Computed values

Formula, Symmetry, System, Theory, Remark, Result
6H-perovskite Ba3CaO9Sb2, -, hole carriers, r²SCAN + SOC, "The holes are so heavy that they may hop rather than move in bands, which the calculation assumes", Seebeck coefficient α for a doping density of 1e+18/cm³ at 600 K 816 μV/K; Seebeck coefficient α for a doping density of 1e+19/cm³ at 600 K 618 μV/K; Seebeck coefficient α for a doping density of 1e+20/cm³ at 600 K 420 μV/K; Seebeck coefficient α for a doping density of 1e+21/cm³ at 600 K 224 μV/K
Ca2Mg2As2O, I4/mmm, electrons, r²SCAN + SOC, -, Seebeck coefficient α for a doping density of 1e+18/cm³ at 600 K -451 μV/K; Seebeck coefficient α for a doping density of 1e+19/cm³ at 600 K -258 μV/K; Seebeck coefficient α for a doping density of 1e+20/cm³ at 600 K -99 μV/K